ScAl7N8 (Cm), W on the Sc site (WSc), ordered alloy by DD-RSH-CAM (remark: spin-orbit coupling matters here, and is left out; less sure for a partly filled d or f shell) → (3+/2+) level relative to the valence band maximum 2.39 eV, (3+/2+) level's depth below the conduction band minimum 3.63 eV, (2+/+) level relative to the valence band maximum 2.96 eV, (2+/+) level's depth below the conduction band minimum 3.05 eV, (+/0) level relative to the valence band maximum 4.68 eV, (+/0) level's depth below the conduction band minimum 1.33 eV
C15 YIr2 (Fd-3m), r2SCAN structure by DFT-PBEsol → ballistic-limit conductance per cross-sectional area, current crossing the (001) plane 0.310 ×10¹⁵ S/m², ballistic-limit conductance per cross-sectional area, current crossing the (110) plane 0.295 ×10¹⁵ S/m², ballistic-limit conductance per cross-sectional area, current crossing the (111) plane 0.295 ×10¹⁵ S/m²
isolated slab with 8 metal-atom layers built from bulk P21/c HfO2 in the (110) orientation, 1 × (O → NH) per face per cell, cell area 38 Å² by HSE06 on r²SCAN+rVV10 geometries (remark: not checked against measurements; sensitive to the arrangement of H) → vacuum-level difference ΔE_vac between the two sides (absolute value) 0.00 eV, ionisation energy minus that of the adsorbate-free film (taken from the bulk valence band edge, mean of both sides) -0.29 eV
polar orthorhombic (Pca21) Hf0.5Zr0.5O2 with Sc on 12.5% of the cation sites and Ta on 12.5% of the cation sites, stress-free, one quasi-random Hf12Zr12Sc4Ta4O64 cell, single domain, axis 1 the long one and 3 along the polarization as counted from fluorite by hybrid DFT (HSE06) (remark: not checked against measurements) → piezoelectric coefficient e33 -1.44 C/m², piezoelectric coefficient e31 -2.44 C/m², piezoelectric coefficient e32 -1.70 C/m², piezoelectric coefficient e15 -0.44 C/m², piezoelectric coefficient e24 0.54 C/m²
(101)-oriented NiSi surface (Pnma), MnP-type structure, axes b < a < c, 18.8 Å slab, relaxed in the 1×1 cell, cut between atomic planes 0.71 Å apart, with Si outermost on both sides, for the Si atom 0.34 Å below the outermost atom by DFT (r2SCAN) → outward relaxation relative to the bulk-terminated position 0.05 Å, in-plane displacement from the bulk position 0.02 Å, Bader charge 0.42 e, shortest Si-Ni interatomic distance 2.268 Å
one Ir adatom on freestanding perfect 1H-MoS2 monolayer with the in-plane lattice expanded by 6% biaxially, saddle-point geometry for through-sheet diffusion by r²SCAN+rVV10 → distance from the sheet's mid-plane 0.64 Å, Ir Bader charge 0.05 e, Hirshfeld atomic spin moment, Ir 0.10 μB, total spin magnetic moment 1 μB, nearest-neighbor Ir–S distance 2.30 Å, nearest-neighbor Ir–Mo distance 2.42 Å
amorphous In-Zn mixed oxide with a molar In-to-Zn ratio of 1:1, O atom (bonded to 3 In and 1 Zn at 2.10 to 2.28 Å) (the lower in coupling of 2 such), no defects, quench #1 by HSE06 on r²SCAN geometries (remark: such values missed their lab check; a learned potential made the glass; the sign means little, as η is near 1) → NQCC C_Q for ¹⁷O -2.35 MHz
Mo(cyclo[CCHCHCHCH])Cp adsorbed on Mo(321) by r²SCAN+rVV10//rev-vdW-DF2 (remark: the same calculation in rev-vdW-DF2 missed its lab check) → E_f [reference phases: Mo(s), CH4(g), H2(g)] 8.60 eV
SiOCH, modeled as methylated amorphous SiO2 with 2.8 Si-CH3 and 1.4 OH per nm², inhibitor layer of methoxytrimethylsilane (bound by SiMe3(OMe) + H* → SiC3H9* + CH4O), slab cell with a surface area of 1.45 nm² by HSE06-D3(BJ)//r²SCAN+rVV10 (remark: r2SCAN+rVV10 missed its lab check on layers' densities and losses; another form might fill its gaps; one patch of a glass that a learned potential made; the slab may have a lower form; this layer may not form) → full-layer coverage, until sites run out or further molecules gain over 0.5 eV less than the first 0.7 molecules per nm²
gaseous HSCH2CH2SH, name: 1,2-ethanedithiol by r²SCAN-D4//ωB97X-D3(BJ) (remark: not checked against measurements; the ion is at best metastable) → adiabatic electron affinity (anion is a weakly bound complex of fragments) 0.05 eV, vertical detachment energy of the anion (weakly bound fragments) 2.93 eV
clean CoSi2(111) with the surface stacking sequence Si/Co/Si, surface Si atom (bonded to 3 Co and 3 Si, and to In of the adsorbate; level with the adsorbate-free surface's top heavy atom) beside intact adsorbed InCl3, adsorbed at a surface density of 0.91 × 10¹⁴ per cm² by r²SCAN+rVV10 (remark: at best metastable, as a reacted form is lower) → smallest bond length d(Si–Co) 2.22 Å, d_max(Si–Co) 2.29 Å, lower end of the Si–Si bond-length range 2.55 Å, upper end of the Si–Si bond-length range 2.61 Å, surface–adsorbate Si–In bond length 2.80 Å
B-doped Si (Fd-3m, 3.9×10²⁰ cm⁻³, 0.781 at.% substitutional B), periodic charge-neutral doping, pristine r2SCAN lattice constants, SOC not included by HSE06 on r²SCAN geometries (remark: this method missed its lab check) → calculated band gap change of the undoped host at the same hole concentration in a jellium background -0.006 eV, m*_opt (undoped host + jellium, same hole concentration) 0.348 m_e, unscreened plasma energy of the undoped host at the same hole concentration with a jellium background 1.24 eV